Calculated properties

Crystal; Space group; Functional; Theoretical bandgap energy [eV]
CsKGa2O4; Pbca; HSE; 4.8